Computed values

| Compound | Space group | Method | Formation energy per atom [eV/atom] |
|---|---|---|---|
| Gd3BiO4I4 | Amm2 | r2SCAN+rVV10 | -2.5 |